{"compound": "Fe₂Co₅", "space_group": "C2/m, No. 12", "method": "r2SCAN meta-GGA", "surface energy for the energetically favored orientation and termination [J/m2]": 2.43, "electron work function for the energetically most favorable surface orientation and termination [eV]": 4.82}
{"compound": "rock-salt ZrN", "space_group": "Fm-3m", "method": "r2SCAN+rVV10", "surface energy for the energetically favored orientation and termination [J/m2]": 1.83, "electron work function for the energetically most favorable surface orientation and termination [eV]": 2.18}